HfGe2SiO8 (space group No. 12) by r2SCAN => average Ge-site bond length (6 nearest neighbors) 1.908 angstrom